{"compound": "CF2(ads) → CF(ads) + F(ads) on Ru(0001) at a C precoverage of 3.9 nm⁻²", "system": "simulation cell of 1.02 nm² in the surface plane", "method": "optB88-vdW//rev-vdW-DF2", "remark": "the same calculation in rev-vdW-DF2 missed its lab check on clean surfaces' barriers; the search may have missed a lower arrangement of the layer", "energy barrier for the surface reaction from the adsorbed initial state [eV]": 0.21, "transition-state energy relative to the separately adsorbed products [eV]": 0.81, "ΔΔE_TS (covered − clean, each vs. gas phase) [eV]": 0.22}
{"compound": "decomposition of surface-bound HCOOH to surface-bound CHOH and oxygen adatom on Mo(110)", "method": "RPBE//rev-vdW-DF2", "energy barrier for the surface reaction from the adsorbed initial state [eV]": 0.39, "apparent activation energy relative to the gas-phase reactant [eV]": -0.28}